Computed values

Formula & Space group & Functional & Result \\
\hline
CuRhBa & Imma & r2SCAN+rVV10 & average surface energy of the equilibrium crystal shape 0.91 J m⁻²; Wulff area fraction of the main facet family 24 %; flatness of the equilibrium crystal shape 1.04; elongation of the crystal's equilibrium form 1.04; equilibrium morphology sphericity 0.96; 5 nm particle formation energy 0.006 eV per atom \\
Zr$_{2}$KO$_{2}$N & P6$_{3}$mc & GGA-PBEsol & magnetization M 0.0 Bohr magnetons per atom \\
YLa$_{4}$ON$_{4}$ & I4/m & r2SCAN+rVV10 & magnetization M 0.0 Bohr magnetons per atom \\
CuZn5S5Br & Pmc21 & HSE & computed band gap E$_{g}$ 2.1 eV \\